Calculated properties

compound  system  theory  remark  result
gaseous SeCl(NEt2)  name: chloro(diethylamido)selenium  binary-encounter-Bethe (BEB) theory on G0W0 levels//ωB97X-D3(BJ)  this method missed its lab check  peak electron-impact total ionization cross section (TICS) 22.0 Å²
gaseous Pd(CO)2  name: dicarbonylpalladium  binary-encounter-Bethe (BEB) theory on G0W0 levels//ωB97X-D3(BJ)  not checked against measurements  peak electron-impact total ionization cross section (TICS) 12.8 Å²; electron energy at the ionization cross section maximum 86 eV
gaseous HfH(vinyl)3  name: hydridotrivinylhafnium  binary-encounter-Bethe (BEB) theory on G0W0 levels//ωB97X-D3(BJ)  not checked against measurements  peak electron-impact total ionization cross section (TICS) 21.7 Å²; electron energy at the ionization cross section maximum 68 eV
gaseous SbF2Cl  name: chlorodifluoroantimony  binary-encounter-Bethe (BEB) theory on Hartree-Fock orbitals with an ωB97M-V threshold  this method missed its lab check  peak electron-impact total ionization cross section (TICS) 8.05 Å²
gaseous POF  name: fluorooxophosphorus  binary-encounter-Bethe (BEB) theory on G0W0 levels//ωB97X-D3(BJ)  this method missed its lab check  peak electron-impact total ionization cross section (TICS) 5.36 Å²
gaseous AlMe2(OH)  name: hydroxodimethylaluminium  binary-encounter-Bethe (BEB) theory on Hartree-Fock orbitals with an ωB97M-V threshold  this method missed its lab check  peak electron-impact total ionization cross section (TICS) 10.5 Å²
gaseous SnCp(OH)  name: (cyclopentadienyl)(hydroxo)tin  binary-encounter-Bethe (BEB) theory on G0W0 levels//ωB97X-D3(BJ)  this method missed its lab check  peak electron-impact total ionization cross section (TICS) 18.7 Å²
gaseous Al(NH2)3  name: triamidoaluminium  binary-encounter-Bethe (BEB) theory on G0W0 levels//ωB97X-D3(BJ)  this method missed its lab check  peak electron-impact total ionization cross section (TICS) 11.5 Å²
gaseous BMe2(OSiMe3)  name: dimethyl(trimethylsiloxy)borane  binary-encounter-Bethe (BEB) theory on G0W0 levels//ωB97X-D3(BJ)  this method missed its lab check  peak electron-impact total ionization cross section (TICS) 22.7 Å²
gaseous Hf(SiH3)Cl3  name: trichloro(silyl)hafnium  binary-encounter-Bethe (BEB) theory on G0W0 levels//ωB97X-D3(BJ)  not checked against measurements  peak electron-impact total ionization cross section (TICS) 18.9 Å²; electron energy at the ionization cross section maximum 65 eV
gaseous Zr(NMe2)  name: (dimethylamido)zirconium  binary-encounter-Bethe (BEB) theory on G0W0 levels//ωB97X-D3(BJ)  not checked against measurements; a ground state's spin is unsure  peak electron-impact total ionization cross section (TICS) 16.0 Å²; electron energy at the ionization cross section maximum 58 eV
gaseous HfH(NMe2)  name: (dimethylamido)hydridohafnium  binary-encounter-Bethe (BEB) theory on G0W0 levels//ωB97X-D3(BJ)  not checked against measurements; the spin-orbit correction may lower a closed shell slightly too much  peak electron-impact total ionization cross section (TICS) 15.4 Å²; electron energy at the ionization cross section maximum 62 eV